Relaxed structures from a DFT study of these cases:
- a layer of atomic O on the Rh(111) surface; 14.2 O atoms/nm²
- subsurface interstitial O under the Rh(111) surface
- inward diffusion of O at the Rh(111) surface
- outward diffusion of O at the Rh(111) surface
- the transition state for diffusion of O into the Rh(111) surface

They can include metastable forms, forms that only their symmetry keeps from distorting, and reference structures, such as a clean host or a free molecule. Many lattices were held, and may come from another functional. Learned potentials proposed many of the starting structures, and made any amorphous part.

A slab (8 O and 54 Rh atoms), relaxed in rev-vdW-DF2 with the first 18 atoms held:
62
Lattice="8.0755 0 0 -4.0377 6.9936 0 0 0 24.5" pbc="T T F"
Rh 1.346 0.777 5.5
Rh 4.038 0.777 5.5
Rh 6.73 0.777 5.5
Rh 0 3.108 5.5
Rh 2.692 3.108 5.5
Rh 5.384 3.108 5.5
Rh -1.346 5.439 5.5
Rh 1.346 5.439 5.5
Rh 4.038 5.439 5.5
Rh 0 0 7.698
Rh 2.692 0 7.698
Rh 5.384 0 7.698
Rh -1.346 2.331 7.698
Rh 1.346 2.331 7.698
Rh 4.038 2.331 7.698
Rh -2.692 4.662 7.698
Rh 0 4.662 7.698
Rh 2.692 4.662 7.698
Rh 0 1.554 9.872
Rh 2.692 1.554 9.872
Rh 5.384 1.557 9.869
Rh -1.349 3.884 9.869
Rh 1.346 3.885 9.875
Rh 4.04 3.884 9.869
Rh -2.692 6.217 9.872
Rh 0 6.217 9.875
Rh 2.692 6.217 9.875
Rh 1.346 0.777 12.074
Rh 4.041 0.777 12.07
Rh 6.727 0.777 12.07
Rh -0.002 3.111 12.07
Rh 2.694 3.111 12.07
Rh 5.384 3.108 12.11
Rh -1.345 5.437 12.07
Rh 1.346 5.439 12.08
Rh 4.036 5.437 12.07
Rh 0.007 0.004 14.265
Rh 2.685 0.004 14.265
Rh 1.346 2.323 14.265
Rh 4.042 2.334 14.261
Rh 6.725 2.334 14.261
Rh 0.003 4.664 14.267
Rh 2.689 4.664 14.267
Rh 5.384 4.657 14.261
Rh 1.346 6.99 14.267
Rh 0.039 1.532 16.475
Rh 2.653 1.531 16.475
Rh -2.692 6.262 16.475
Rh 5.383 1.557 16.609
Rh -1.348 3.884 16.609
Rh 1.346 3.875 16.552
Rh 4.04 3.884 16.609
Rh -0.009 6.222 16.551
Rh 2.701 6.222 16.552
O 3.951 0.778 17.737
O 6.816 0.78 17.737
O 0.041 3.032 17.737
O 2.651 3.033 17.737
O 1.346 5.439 17.727
O -1.39 5.514 17.737
O 4.083 5.513 17.737
O 5.384 3.109 17.778

A slab (8 O and 54 Rh atoms), relaxed in rev-vdW-DF2 with the first 18 atoms held:
62
Lattice="8.0755 0 0 -4.0377 6.9936 0 0 0 24.5" pbc="T T F"
Rh 1.346 0.777 5.5
Rh 4.038 0.777 5.5
Rh 6.73 0.777 5.5
Rh 0 3.108 5.5
Rh 2.692 3.108 5.5
Rh 5.384 3.108 5.5
Rh -1.346 5.439 5.5
Rh 1.346 5.439 5.5
Rh 4.038 5.439 5.5
Rh 0 0 7.698
Rh 2.692 0 7.698
Rh 5.384 0 7.698
Rh -1.346 2.331 7.698
Rh 1.346 2.331 7.698
Rh 4.038 2.331 7.698
Rh -2.692 4.662 7.698
Rh 0 4.662 7.698
Rh 2.692 4.662 7.698
Rh 0 1.553 9.869
Rh 2.691 1.554 9.869
Rh 5.384 1.554 9.869
Rh -1.346 3.885 9.877
Rh 1.346 3.885 9.877
Rh 4.038 3.886 9.869
Rh -2.693 6.217 9.869
Rh 0 6.217 9.877
Rh 2.692 6.217 9.869
Rh 1.345 0.776 12.075
Rh 4.038 0.778 12.076
Rh 6.73 0.776 12.075
Rh 0 3.112 12.083
Rh 2.692 3.108 12.076
Rh 5.383 3.108 12.076
Rh -1.343 5.437 12.082
Rh 1.342 5.437 12.083
Rh 4.037 5.441 12.074
Rh 2.687 0.015 14.244
Rh 5.388 0.014 14.245
Rh 1.356 2.32 14.245
Rh 6.719 2.32 14.244
Rh 2.706 4.659 14.245
Rh 5.369 4.659 14.244
Rh 0 0 14.256
Rh 4.038 2.331 14.27
Rh 0 4.662 14.309
Rh -1.302 3.911 16.476
Rh 1.299 3.911 16.476
Rh -0.002 6.164 16.476
Rh -0.001 1.569 16.573
Rh 2.692 1.555 16.639
Rh 5.381 1.554 16.639
Rh 4.036 3.883 16.639
Rh -2.68 6.209 16.572
Rh 2.677 6.208 16.573
O 8.074 -0.001 17.726
O -1.306 2.419 17.735
O 1.303 2.419 17.735
O -2.596 4.655 17.735
O 2.593 4.653 17.736
O -1.293 6.912 17.735
O 1.289 6.913 17.736
O 4.036 2.331 17.793

A slab (8 O and 54 Rh atoms), relaxed in rev-vdW-DF2 with the first 18 atoms held:
62
Lattice="8.0755 0 0 -4.0377 6.9936 0 0 0 24.5" pbc="T T F"
Rh 1.346 0.777 5.5
Rh 4.038 0.777 5.5
Rh 6.73 0.777 5.5
Rh 0 3.108 5.5
Rh 2.692 3.108 5.5
Rh 5.384 3.108 5.5
Rh -1.346 5.439 5.5
Rh 1.346 5.439 5.5
Rh 4.038 5.439 5.5
Rh 0 0 7.698
Rh 2.692 0 7.698
Rh 5.384 0 7.698
Rh -1.346 2.331 7.698
Rh 1.346 2.331 7.698
Rh 4.038 2.331 7.698
Rh -2.692 4.662 7.698
Rh 0 4.662 7.698
Rh 2.692 4.662 7.698
Rh 2.689 1.541 9.868
Rh -0.001 1.555 9.879
Rh 5.384 1.558 9.886
Rh -1.349 3.883 9.886
Rh 1.343 3.883 9.869
Rh 4.044 3.882 9.86
Rh -2.682 6.226 9.868
Rh -0.014 6.224 9.874
Rh 2.692 6.22 9.87
Rh 2.694 3.072 12.018
Rh 1.31 5.46 12.037
Rh 4.07 5.456 12.018
Rh 1.345 0.778 12.124
Rh 4.047 0.777 12.1
Rh 6.731 0.778 12.092
Rh 0 3.107 12.091
Rh 5.386 3.107 12.138
Rh -1.341 5.432 12.1
Rh 2.708 4.653 13.973
Rh 0.005 0.012 14.319
Rh 2.673 0.011 14.309
Rh 1.338 2.321 14.319
Rh 4.046 2.329 14.31
Rh 6.721 2.336 14.298
Rh -2.685 4.657 14.31
Rh 0.012 4.662 14.348
Rh 1.352 6.984 14.348
O 2.737 4.637 15.858
Rh -0.027 6.232 16.525
Rh 0.022 1.542 16.558
Rh 2.636 1.54 16.58
Rh -2.708 6.272 16.58
Rh 5.384 1.561 16.694
Rh -1.351 3.882 16.694
Rh 1.206 3.906 16.756
Rh 2.604 6.327 16.756
Rh 4.16 3.815 16.896
O 3.965 0.729 17.806
O -1.34 5.526 17.806
O 6.775 0.835 17.902
O -0.027 3.04 17.902
O 2.6 3.049 17.872
O 4.043 5.549 17.872
O 5.493 3.045 17.979

A slab (8 O and 54 Rh atoms), relaxed in rev-vdW-DF2 with the first 18 atoms held:
62
Lattice="8.0755 0 0 -4.0377 6.9936 0 0 0 24.5" pbc="T T F"
Rh 1.346 0.777 5.5
Rh 4.038 0.777 5.5
Rh 6.73 0.777 5.5
Rh 0 3.108 5.5
Rh 2.692 3.108 5.5
Rh 5.384 3.108 5.5
Rh -1.346 5.439 5.5
Rh 1.346 5.439 5.5
Rh 4.038 5.439 5.5
Rh 0 0 7.698
Rh 2.692 0 7.698
Rh 5.384 0 7.698
Rh -1.346 2.331 7.698
Rh 1.346 2.331 7.698
Rh 4.038 2.331 7.698
Rh -2.692 4.662 7.698
Rh 0 4.662 7.698
Rh 2.692 4.662 7.698
Rh 1.346 3.887 9.849
Rh 0.006 1.556 9.874
Rh 2.686 1.556 9.875
Rh 5.384 1.556 9.871
Rh -1.344 3.885 9.877
Rh 4.036 3.885 9.877
Rh -2.692 6.222 9.876
Rh 0.001 6.213 9.88
Rh 2.691 6.213 9.88
Rh 1.346 0.775 12.132
Rh 4.041 0.778 12.057
Rh 6.726 0.779 12.058
Rh 0.006 3.113 12.055
Rh 2.685 3.114 12.055
Rh 5.384 3.113 12.091
Rh -1.347 5.44 12.08
Rh 1.346 5.435 12.082
Rh 4.039 5.44 12.08
Rh -1.219 2.403 14.245
Rh 3.911 2.403 14.244
Rh 1.346 2.311 14.31
Rh 0.002 4.663 14.312
Rh 2.691 4.663 14.313
Rh 5.384 4.656 14.282
Rh 1.346 6.844 14.285
Rh -4.027 6.992 14.289
Rh -1.357 6.992 14.288
O 5.383 1.571 15.199
Rh 1.346 3.903 16.53
Rh -2.691 6.213 16.503
Rh 0.032 1.481 16.614
Rh 2.662 1.481 16.611
Rh -1.337 3.824 16.642
Rh 4.031 3.824 16.64
Rh 0.028 6.185 16.551
Rh 2.664 6.186 16.553
Rh 5.387 1.452 17.288
O 4.04 5.453 17.75
O 0.078 3.076 17.791
O 2.616 3.074 17.789
O -1.347 5.453 17.75
O 3.822 0.584 17.982
O 6.948 0.583 17.985
O 5.384 3.235 17.951

A slab (8 O and 54 Rh atoms), relaxed in rev-vdW-DF2 with the first 18 atoms held:
62
Lattice="8.0755 0 0 -4.0377 6.9936 0 0 0 24.5" pbc="T T F"
Rh 1.346 0.777 5.5
Rh 4.038 0.777 5.5
Rh 6.73 0.777 5.5
Rh 0 3.108 5.5
Rh 2.692 3.108 5.5
Rh 5.384 3.108 5.5
Rh -1.346 5.439 5.5
Rh 1.346 5.439 5.5
Rh 4.038 5.439 5.5
Rh 0 0 7.698
Rh 2.692 0 7.698
Rh 5.384 0 7.698
Rh -1.346 2.331 7.698
Rh 1.346 2.331 7.698
Rh 4.038 2.331 7.698
Rh -2.692 4.662 7.698
Rh 0 4.662 7.698
Rh 2.692 4.662 7.698
Rh 5.384 1.544 9.871
Rh 0.004 1.551 9.877
Rh 2.688 1.552 9.877
Rh -1.345 3.883 9.868
Rh 1.346 3.884 9.883
Rh 4.037 3.883 9.868
Rh -2.692 6.223 9.866
Rh 0.009 6.22 9.876
Rh 2.683 6.22 9.876
Rh -1.324 5.445 12.036
Rh 4.015 5.445 12.036
Rh 1.346 0.774 12.129
Rh 4.035 0.776 12.087
Rh 6.732 0.776 12.087
Rh -0.003 3.109 12.081
Rh 2.695 3.109 12.081
Rh 5.384 3.072 12.059
Rh 1.346 5.432 12.109
Rh -2.692 4.671 14.044
Rh 0 0.011 14.294
Rh 2.692 0.011 14.294
Rh 5.383 0 14.322
Rh 1.346 2.329 14.276
Rh 4.047 2.345 14.286
Rh 6.72 2.345 14.286
Rh 0.014 4.662 14.338
Rh 2.678 4.662 14.339
O -2.691 4.701 15.95
Rh 0.04 1.58 16.548
Rh 2.652 1.579 16.547
Rh 0.037 6.205 16.542
Rh 2.654 6.206 16.541
Rh 5.384 1.592 16.636
Rh 1.346 3.898 16.554
Rh -2.692 6.472 16.785
Rh 3.907 3.85 16.895
Rh -1.214 3.851 16.897
O 4.004 0.75 17.753
O 6.763 0.75 17.753
O 0.163 3.033 17.907
O 2.53 3.032 17.905
O 5.384 3.065 17.924
O -1.251 5.575 17.893
O 3.942 5.574 17.892

A slab (8 O and 54 Rh atoms), relaxed in rev-vdW-DF2 with the first 18 atoms held:
62
Lattice="8.0755 0 0 -4.0377 6.9936 0 0 0 24.5" pbc="T T F"
Rh 1.346 0.777 5.5
Rh 4.038 0.777 5.5
Rh 6.73 0.777 5.5
Rh 0 3.108 5.5
Rh 2.692 3.108 5.5
Rh 5.384 3.108 5.5
Rh -1.346 5.439 5.5
Rh 1.346 5.439 5.5
Rh 4.038 5.439 5.5
Rh 0 0 7.698
Rh 2.692 0 7.698
Rh 5.384 0 7.698
Rh -1.346 2.331 7.698
Rh 1.346 2.331 7.698
Rh 4.038 2.331 7.698
Rh -2.692 4.662 7.698
Rh 0 4.662 7.698
Rh 2.692 4.662 7.698
Rh 0 1.555 9.865
Rh 2.692 1.555 9.865
Rh 5.384 1.555 9.878
Rh -1.357 3.891 9.872
Rh 1.346 3.89 9.869
Rh 4.048 3.891 9.872
Rh -2.692 6.21 9.867
Rh 0.001 6.218 9.884
Rh 2.691 6.218 9.884
Rh -0.029 3.117 12.034
Rh 2.721 3.117 12.034
Rh 1.346 0.731 12.055
Rh 4.041 0.781 12.084
Rh 6.726 0.781 12.084
Rh 5.384 3.107 12.12
Rh -1.341 5.44 12.093
Rh 1.346 5.441 12.101
Rh 4.032 5.44 12.093
Rh 1.346 2.335 14.01
Rh 0.01 0.019 14.305
Rh 2.681 0.019 14.305
Rh 4.048 2.331 14.313
Rh 6.719 2.331 14.314
Rh 5.384 4.65 14.301
Rh 0 4.669 14.306
Rh 2.691 4.669 14.306
Rh 1.346 6.985 14.299
O 1.346 2.336 15.902
Rh -2.692 6.213 16.543
Rh 0.021 6.225 16.518
Rh 2.671 6.225 16.518
Rh -1.331 3.848 16.648
Rh 4.022 3.848 16.648
Rh 5.383 1.505 16.687
Rh 1.346 4.118 16.724
Rh -0.017 1.419 16.898
Rh 2.709 1.418 16.899
O 5.383 3.089 17.819
O -1.323 5.475 17.758
O 4.015 5.475 17.758
O 4.098 0.605 17.935
O 6.669 0.607 17.934
O 0.034 3.16 17.892
O 2.657 3.16 17.892

A slab (8 O and 54 Rh atoms), relaxed in rev-vdW-DF2 with the first 18 atoms held:
62
Lattice="8.0755 0 0 -4.0377 6.9936 0 0 0 24.5" pbc="T T F"
Rh 1.346 0.777 5.5
Rh 4.038 0.777 5.5
Rh 6.73 0.777 5.5
Rh 0 3.108 5.5
Rh 2.692 3.108 5.5
Rh 5.384 3.108 5.5
Rh -1.346 5.439 5.5
Rh 1.346 5.439 5.5
Rh 4.038 5.439 5.5
Rh 0 0 7.698
Rh 2.692 0 7.698
Rh 5.384 0 7.698
Rh -1.346 2.331 7.698
Rh 1.346 2.331 7.698
Rh 4.038 2.331 7.698
Rh -2.692 4.662 7.698
Rh 0 4.662 7.698
Rh 2.692 4.662 7.698
Rh 5.384 1.52 9.836
Rh -1.317 3.902 9.836
Rh 4.009 3.902 9.836
Rh 0.003 1.553 9.897
Rh 2.689 1.553 9.897
Rh 1.346 3.885 9.893
Rh -2.692 6.22 9.897
Rh -0.001 6.217 9.893
Rh 2.692 6.217 9.893
Rh 5.384 3.108 11.808
Rh 4.04 0.78 12.107
Rh 6.728 0.78 12.107
Rh -0.003 3.109 12.107
Rh 2.695 3.109 12.107
Rh -1.347 5.437 12.107
Rh 1.346 5.44 12.143
Rh 4.039 5.437 12.107
Rh 1.346 0.777 12.154
O 5.384 3.108 13.7
Rh 0.005 0.003 14.346
Rh 2.687 0.003 14.346
Rh 1.346 2.326 14.346
Rh 0.019 4.674 14.355
Rh 2.673 4.674 14.355
Rh 1.346 6.972 14.355
Rh -1.199 2.247 14.514
Rh 3.891 2.247 14.514
Rh -2.692 4.832 14.514
Rh 1.346 3.92 16.589
Rh 0.03 6.199 16.589
Rh 2.662 6.199 16.589
Rh 0.054 1.523 16.674
Rh 2.638 1.523 16.673
Rh -2.692 6.279 16.673
Rh 5.384 1.541 16.78
Rh -1.334 3.893 16.78
Rh 4.026 3.892 16.78
O 3.986 0.697 17.88
O 6.781 0.697 17.881
O 0.095 3.104 17.881
O 2.597 3.103 17.881
O 5.384 3.108 17.933
O -1.302 5.525 17.88
O 3.995 5.525 17.88

A slab (8 O and 54 Rh atoms), relaxed in rev-vdW-DF2 with the first 18 atoms held:
62
Lattice="8.0755 0 0 -4.0377 6.9936 0 0 0 24.5" pbc="T T F"
Rh 1.346 0.777 5.5
Rh 4.038 0.777 5.5
Rh 6.73 0.777 5.5
Rh 0 3.108 5.5
Rh 2.692 3.108 5.5
Rh 5.384 3.108 5.5
Rh -1.346 5.439 5.5
Rh 1.346 5.439 5.5
Rh 4.038 5.439 5.5
Rh 0 0 7.698
Rh 2.692 0 7.698
Rh 5.384 0 7.698
Rh -1.346 2.331 7.698
Rh 1.346 2.331 7.698
Rh 4.038 2.331 7.698
Rh -2.692 4.662 7.698
Rh 0 4.662 7.698
Rh 2.692 4.662 7.698
Rh 0.003 1.553 9.869
Rh 2.687 1.55 9.887
Rh 5.384 1.556 9.869
Rh -1.348 3.884 9.869
Rh 1.354 3.892 9.859
Rh 4.029 3.89 9.863
Rh -2.691 6.223 9.887
Rh -0.004 6.219 9.893
Rh 2.69 6.206 9.859
Rh 6.724 0.602 12.022
Rh 0.149 3.201 12.022
Rh 4.031 0.776 12.101
Rh 2.681 3.099 12.109
Rh 5.207 3.21 12.052
Rh -1.348 5.447 12.101
Rh 1.334 5.446 12.13
Rh 4.04 5.454 12.109
Rh 1.353 0.773 12.16
O 6.716 2.339 12.847
Rh 4.056 2.33 14.324
Rh -2.682 4.648 14.324
Rh -1.339 6.99 14.317
Rh 1.362 2.313 14.358
Rh 0.012 4.672 14.368
Rh 2.695 4.661 14.352
Rh -4.014 6.989 14.358
Rh 1.344 6.979 14.368
Rh -1.281 2.294 14.766
Rh 2.681 1.511 16.595
Rh 1.342 3.915 16.566
Rh -2.66 6.248 16.596
Rh 0.026 6.202 16.582
Rh 2.664 6.206 16.566
Rh 4.055 3.875 16.659
Rh 0.108 1.492 16.783
Rh 5.375 1.533 16.824
Rh -1.332 3.903 16.824
O 2.641 3.097 17.793
O 4.022 5.489 17.793
O 3.961 0.692 17.89
O 6.779 0.662 17.912
O 0.125 3.123 17.913
O 5.346 3.13 17.937
O -1.311 5.549 17.89

A slab (8 O and 54 Rh atoms), relaxed in rev-vdW-DF2 with the first 18 atoms held:
62
Lattice="8.0755 0 0 -4.0377 6.9936 0 0 0 24.5" pbc="T T F"
Rh 1.346 0.777 5.5
Rh 4.038 0.777 5.5
Rh 6.73 0.777 5.5
Rh 0 3.108 5.5
Rh 2.692 3.108 5.5
Rh 5.384 3.108 5.5
Rh -1.346 5.439 5.5
Rh 1.346 5.439 5.5
Rh 4.038 5.439 5.5
Rh 0 0 7.698
Rh 2.692 0 7.698
Rh 5.384 0 7.698
Rh -1.346 2.331 7.698
Rh 1.346 2.331 7.698
Rh 4.038 2.331 7.698
Rh -2.692 4.662 7.698
Rh 0 4.662 7.698
Rh 2.692 4.662 7.698
Rh 0.005 1.549 9.866
Rh 2.687 1.549 9.866
Rh 5.384 1.558 9.878
Rh -1.354 3.888 9.872
Rh 1.346 3.888 9.858
Rh 4.046 3.887 9.872
Rh -2.692 6.221 9.869
Rh -0.008 6.219 9.871
Rh 2.7 6.219 9.871
Rh -0.084 3.052 12.013
Rh 2.776 3.052 12.013
Rh 1.346 5.551 12.023
Rh 1.346 0.749 12.13
Rh 4.037 0.778 12.091
Rh 6.73 0.778 12.091
Rh 5.384 3.11 12.141
Rh -1.359 5.444 12.089
Rh 4.051 5.444 12.09
O 1.346 3.88 13.282
Rh 0.004 0.006 14.322
Rh 2.688 0.006 14.322
Rh 5.384 0.009 14.346
Rh 4.061 2.32 14.34
Rh 6.706 2.32 14.34
Rh 5.384 4.649 14.327
Rh 1.346 2.211 14.435
Rh -0.104 4.714 14.447
Rh 2.796 4.714 14.447
Rh 0.037 1.526 16.616
Rh 2.655 1.526 16.616
Rh 0.028 6.228 16.574
Rh 2.664 6.228 16.574
Rh -2.692 6.267 16.587
Rh 5.383 1.545 16.706
Rh -1.353 3.883 16.699
Rh 4.044 3.883 16.7
Rh 1.346 3.958 16.655
O 0.054 3.097 17.844
O 2.638 3.096 17.844
O -1.327 5.518 17.816
O 4.019 5.518 17.816
O 3.997 0.727 17.857
O 6.769 0.728 17.857
O 5.384 3.1 17.884

A slab (8 O and 54 Rh atoms), relaxed in rev-vdW-DF2 with the first 18 atoms held:
62
Lattice="8.0755 0 0 -4.0377 6.9936 0 0 0 24.5" pbc="T T F"
Rh 1.346 0.777 5.5
Rh 4.038 0.777 5.5
Rh 6.73 0.777 5.5
Rh 0 3.108 5.5
Rh 2.692 3.108 5.5
Rh 5.384 3.108 5.5
Rh -1.346 5.439 5.5
Rh 1.346 5.439 5.5
Rh 4.038 5.439 5.5
Rh 0 0 7.698
Rh 2.692 0 7.698
Rh 5.384 0 7.698
Rh -1.346 2.331 7.698
Rh 1.346 2.331 7.698
Rh 4.038 2.331 7.698
Rh -2.692 4.662 7.698
Rh 0 4.662 7.698
Rh 2.692 4.662 7.698
Rh 2.669 1.562 9.847
Rh 5.404 1.568 9.848
Rh 0.003 1.555 9.878
Rh -1.348 3.882 9.882
Rh 1.344 3.883 9.881
Rh 4.039 3.884 9.888
Rh -2.691 6.218 9.886
Rh -0.001 6.193 9.855
Rh 2.691 6.216 9.894
Rh 4.035 0.787 11.86
Rh 1.331 0.786 12.132
Rh 6.732 0.781 12.088
Rh -0.002 3.112 12.114
Rh 2.692 3.119 12.085
Rh 5.386 3.117 12.136
Rh -1.35 5.435 12.091
Rh 1.348 5.431 12.111
Rh 4.041 5.437 12.096
O 4.03 0.843 13.782
Rh -0.004 0.019 14.318
Rh -1.346 2.339 14.32
Rh 1.35 2.32 14.327
Rh -2.663 4.663 14.314
Rh 0.011 4.668 14.344
Rh 2.666 4.665 14.323
Rh -1.536 6.902 14.446
Rh 1.517 6.89 14.447
Rh 4.048 2.575 14.531
Rh 0.032 1.518 16.586
Rh 1.363 3.898 16.562
Rh 0.051 6.181 16.615
Rh 2.698 6.165 16.621
Rh 2.634 1.513 16.672
Rh -1.341 3.887 16.684
Rh -2.721 6.242 16.66
Rh 5.388 1.544 16.757
Rh 4.034 3.888 16.824
O 6.796 0.701 17.842
O 0.072 3.087 17.801
O -1.322 5.489 17.84
O 3.996 0.699 17.87
O 2.587 3.089 17.889
O 5.429 3.108 17.916
O 4.012 5.507 17.954

A slab (8 O and 54 Rh atoms), relaxed in rev-vdW-DF2 with the first 18 atoms held:
62
Lattice="8.0755 0 0 -4.0377 6.9936 0 0 0 24.5" pbc="T T F"
Rh 1.346 0.777 5.5
Rh 4.038 0.777 5.5
Rh 6.73 0.777 5.5
Rh 0 3.108 5.5
Rh 2.692 3.108 5.5
Rh 5.384 3.108 5.5
Rh -1.346 5.439 5.5
Rh 1.346 5.439 5.5
Rh 4.038 5.439 5.5
Rh 0 0 7.698
Rh 2.692 0 7.698
Rh 5.384 0 7.698
Rh -1.346 2.331 7.698
Rh 1.346 2.331 7.698
Rh 4.038 2.331 7.698
Rh -2.692 4.662 7.698
Rh 0 4.662 7.698
Rh 2.692 4.662 7.698
Rh 5.384 1.552 9.849
Rh 0.001 1.551 9.873
Rh 2.695 1.552 9.887
Rh -1.352 3.883 9.878
Rh 1.345 3.889 9.876
Rh 4.04 3.881 9.873
Rh -2.692 6.221 9.871
Rh 0 6.222 9.869
Rh 2.692 6.222 9.877
Rh -1.338 5.441 12.048
Rh 1.346 0.782 12.104
Rh 4.043 0.781 12.089
Rh 6.737 0.772 12.08
Rh 0.003 3.107 12.068
Rh 2.683 3.121 12.078
Rh 5.385 3.109 12.084
Rh 1.343 5.441 12.08
Rh 4.035 5.434 12.051
Rh 4.025 2.332 14.244
Rh 6.717 2.329 14.248
Rh 2.767 0.031 14.281
Rh 8.011 0.037 14.302
Rh 1.34 2.324 14.307
Rh 5.383 4.584 14.274
Rh 0.025 4.651 14.283
Rh 2.673 4.675 14.311
Rh 1.364 6.981 14.303
O -2.676 6.202 15.401
Rh -1.339 3.873 16.543
Rh 1.347 3.879 16.525
Rh 3.979 3.881 16.474
Rh 0.085 6.211 16.496
Rh -0.005 1.518 16.562
Rh 5.275 1.592 16.557
Rh 2.571 1.442 16.651
Rh 2.689 6.104 16.721
O 6.641 0.812 17.701
O 5.329 3.201 17.716
O -1.307 5.488 17.734
O 4 0.699 17.787
O 0.033 3.115 17.771
O 2.654 3.109 17.762
Rh -2.944 6.369 17.834
O 3.553 5.829 18.526

A slab (8 O and 54 Rh atoms), relaxed in rev-vdW-DF2 with the first 18 atoms held:
62
Lattice="8.0755 0 0 -4.0377 6.9936 0 0 0 24.5" pbc="T T F"
Rh 1.346 0.777 5.5
Rh 4.038 0.777 5.5
Rh 6.73 0.777 5.5
Rh 0 3.108 5.5
Rh 2.692 3.108 5.5
Rh 5.384 3.108 5.5
Rh -1.346 5.439 5.5
Rh 1.346 5.439 5.5
Rh 4.038 5.439 5.5
Rh 0 0 7.698
Rh 2.692 0 7.698
Rh 5.384 0 7.698
Rh -1.346 2.331 7.698
Rh 1.346 2.331 7.698
Rh 4.038 2.331 7.698
Rh -2.692 4.662 7.698
Rh 0 4.662 7.698
Rh 2.692 4.662 7.698
Rh 5.385 1.55 9.896
Rh 0.002 1.551 9.869
Rh 2.688 1.551 9.883
Rh -1.345 3.885 9.867
Rh 1.346 3.888 9.874
Rh 4.037 3.885 9.868
Rh -2.692 6.222 9.868
Rh 0.001 6.221 9.861
Rh 2.693 6.219 9.869
Rh -1.341 5.443 12.048
Rh 1.343 0.772 12.122
Rh 4.039 0.778 12.091
Rh 6.737 0.77 12.086
Rh -0.004 3.107 12.063
Rh 2.69 3.121 12.073
Rh 5.384 3.116 12.07
Rh 1.342 5.449 12.068
Rh 4.039 5.44 12.058
Rh 4.027 2.327 14.246
Rh -2.688 4.678 14.236
Rh 0.003 4.67 14.248
Rh 1.343 2.318 14.251
Rh 6.721 2.327 14.264
Rh 2.698 4.688 14.277
Rh -1.367 6.973 14.279
Rh 1.353 6.985 14.314
Rh 4.04 6.983 14.307
Rh 4.077 3.958 16.41
Rh 0.023 1.515 16.536
Rh 2.679 1.469 16.548
Rh 5.332 1.584 16.538
Rh -1.371 3.925 16.48
Rh 1.354 3.916 16.452
Rh -0.044 6.193 16.472
Rh 2.663 6.131 16.674
O 2.702 3.174 17.638
O 4.054 0.699 17.732
O 6.684 0.805 17.689
O 0.032 3.178 17.672
O 5.346 3.198 17.711
O 1.315 0.728 17.803
O -1.369 5.437 17.769
Rh -3.21 5.897 18.087
O 3.145 5.567 18.564

A slab (8 O and 54 Rh atoms), relaxed in rev-vdW-DF2 with the first 18 atoms held:
62
Lattice="8.0755 0 0 -4.0377 6.9936 0 0 0 24.5" pbc="T T F"
Rh 1.346 0.777 5.5
Rh 4.038 0.777 5.5
Rh 6.73 0.777 5.5
Rh 0 3.108 5.5
Rh 2.692 3.108 5.5
Rh 5.384 3.108 5.5
Rh -1.346 5.439 5.5
Rh 1.346 5.439 5.5
Rh 4.038 5.439 5.5
Rh 0 0 7.698
Rh 2.692 0 7.698
Rh 5.384 0 7.698
Rh -1.346 2.331 7.698
Rh 1.346 2.331 7.698
Rh 4.038 2.331 7.698
Rh -2.692 4.662 7.698
Rh 0 4.662 7.698
Rh 2.692 4.662 7.698
Rh -0.003 1.548 9.876
Rh 2.695 1.548 9.876
Rh 5.384 1.557 9.856
Rh -1.35 3.88 9.872
Rh 1.346 3.884 9.876
Rh 4.042 3.881 9.872
Rh -2.692 6.219 9.87
Rh 0.003 6.22 9.878
Rh 2.689 6.22 9.878
Rh 1.346 0.78 12.097
Rh 4.03 0.769 12.079
Rh 6.737 0.769 12.079
Rh -0.001 3.112 12.066
Rh 2.693 3.112 12.066
Rh 5.383 3.119 12.102
Rh -1.348 5.432 12.054
Rh 1.346 5.432 12.087
Rh 4.04 5.432 12.055
Rh 2.758 0.044 14.28
Rh 8.009 0.044 14.279
Rh 1.346 2.334 14.274
Rh 4.048 2.336 14.252
Rh 6.719 2.336 14.252
Rh 5.384 4.58 14.327
Rh 0.018 4.659 14.288
Rh 2.674 4.658 14.288
Rh 1.346 6.983 14.281
O -2.693 6.234 15.46
Rh 0.038 1.56 16.528
Rh 2.654 1.56 16.53
Rh 1.346 3.902 16.509
Rh 0.036 6.176 16.527
Rh 2.656 6.175 16.528
Rh 5.383 1.534 16.58
Rh -1.34 3.87 16.588
Rh 4.032 3.871 16.588
Rh -2.69 6.583 17.496
O 3.995 0.72 17.746
O 6.771 0.72 17.745
O 0.065 3.105 17.773
O 2.627 3.106 17.773
O 5.384 3.096 17.762
O -1.21 5.398 17.859
O 3.903 5.4 17.86

A slab (8 O and 54 Rh atoms), relaxed in rev-vdW-DF2 with the first 18 atoms held:
62
Lattice="8.0755 0 0 -4.0377 6.9936 0 0 0 24.5" pbc="T T F"
Rh 1.346 0.777 5.5
Rh 4.038 0.777 5.5
Rh 6.73 0.777 5.5
Rh 0 3.108 5.5
Rh 2.692 3.108 5.5
Rh 5.384 3.108 5.5
Rh -1.346 5.439 5.5
Rh 1.346 5.439 5.5
Rh 4.038 5.439 5.5
Rh 0 0 7.698
Rh 2.692 0 7.698
Rh 5.384 0 7.698
Rh -1.346 2.331 7.698
Rh 1.346 2.331 7.698
Rh 4.038 2.331 7.698
Rh -2.692 4.662 7.698
Rh 0 4.662 7.698
Rh 2.692 4.662 7.698
Rh 0.007 1.557 9.87
Rh 2.684 1.556 9.87
Rh 5.383 1.556 9.854
Rh -1.342 3.884 9.871
Rh 1.346 3.882 9.873
Rh 4.033 3.884 9.871
Rh -2.693 6.22 9.876
Rh 0.002 6.211 9.871
Rh 2.689 6.211 9.872
Rh 3.954 0.728 12.01
Rh 6.814 0.725 12.009
Rh 5.384 3.224 12.038
Rh 1.347 0.783 12.14
Rh 0.012 3.118 12.097
Rh 2.679 3.118 12.096
Rh -1.343 5.442 12.091
Rh 1.345 5.414 12.105
Rh 4.035 5.44 12.092
O 5.389 1.573 13.288
Rh 1.346 2.311 14.333
Rh -2.692 4.677 14.321
Rh 0.002 4.667 14.34
Rh 2.692 4.666 14.341
Rh -4.013 6.986 14.342
Rh -1.371 6.988 14.34
Rh 1.347 6.885 14.436
Rh -1.252 2.384 14.457
Rh 3.945 2.384 14.454
Rh 0.051 1.513 16.634
Rh 2.64 1.513 16.631
Rh 1.345 3.913 16.56
Rh 0.022 6.186 16.586
Rh 2.671 6.186 16.585
Rh -2.692 6.26 16.607
Rh -1.343 3.903 16.696
Rh 4.035 3.901 16.693
Rh 5.383 1.537 16.79
O 0.076 3.102 17.825
O 2.617 3.102 17.823
O -1.33 5.505 17.85
O 4.021 5.504 17.849
O 3.973 0.695 17.861
O 6.794 0.693 17.861
O 5.383 3.136 17.88
